Computed values

Crystal  Space group  Case  Theory  Remark  Result
TiCr2Ag9  P4/mmm, No. 123  -  AM05  -  density of states N(E) averaged over approximately E_F ± 0.4 eV 0.603 states/eV per atom; DOS spin polarization near E_F 20.22 %; highest spin magnetic moment among all atomic sites 3.907 μ_B
La2Co2NiPt  Pmma, No. 51  Pmma order with 0% unlike pairs  PBEsol  -  density of states N(E) averaged over approximately E_F ± 0.4 eV 0.867 states/eV per atom; DOS spin polarization near E_F -17.94 %; highest spin magnetic moment among all atomic sites 0.613 μ_B
Sn2VMo2S10  P-3m1  -  HSE06  -  density of states N(E) averaged over approximately E_F ± 0.4 eV 0.202 states/eV per atom; DOS spin polarization near E_F 7.07 %; highest spin magnetic moment among all atomic sites 1.222 μ_B
Hf3NbRh12  Im-3m, No. 229  -  r²SCAN  -  density of states N(E) averaged over approximately E_F ± 0.4 eV 0.764 states/eV per atom
Y6AsBi3Sb2  C2, No. 5  +1.5% uniaxial strain along [100]  PBEsol  -  density of states N(E) averaged over approximately E_F ± 0.4 eV 0.183 states/eV per atom; energy difference ΔE with respect to the unstrained lattice 1.289 meV atom⁻¹; uniaxial stress (+ tensile, − compressive) 1.049 GPa
CrAu2  I4/mmm  -  PBEsol+SOC  -  density of states N(E) averaged over approximately E_F ± 0.4 eV 0.701 states/eV per atom; highest spin magnetic moment among all atomic sites 3.321 μ_B; maximum absolute local orbital moment 0.043 μ_B
La4Zn4Mg3In  Pm  -  HSE06  -  density of states N(E) averaged over approximately E_F ± 0.4 eV 0.646 states/eV per atom
TiV2CrN4  P2/m, No. 10  -  SOGGA  -  density of states N(E) averaged over approximately E_F ± 0.4 eV 0.681 states/eV per atom; DOS spin polarization near E_F 21.04 %; highest spin magnetic moment among all atomic sites 1.992 μ_B
Nb4MoSi3C8  P3m1  +0.8% biaxial strain in the (0001) plane  HSE06  doubtful: the average over energy may be far from the value at the Fermi level itself, and can even change the other way  density of states N(E) averaged over approximately E_F ± 0.4 eV 0.338 states/eV per atom
Hf3Ta2WN6  P3m1, No. 156  +1.5% uniaxial strain along [11-20]  r²SCAN  -  density of states N(E) averaged over approximately E_F ± 0.4 eV 0.317 states/eV per atom; energy difference ΔE with respect to the unstrained lattice 3.288 meV atom⁻¹; uniaxial stress (+ tensile, − compressive) 6.894 GPa
MoW3NiSi7  Pmm2, No. 25  -  LDA  -  density of states N(E) averaged over approximately E_F ± 0.4 eV 0.538 states/eV per atom
Sb7AlN4P4  P3m1, No. 156  on the lattice of In7AlN4P4  TASK  -  density of states N(E) averaged over approximately E_F ± 0.4 eV 0.295 states/eV per atom